Simulation summary

1. TiTl2O3(100) surface (space group Pnma), 18.9 Å slab: DFT-HSE06 ionization energy 5.43 eV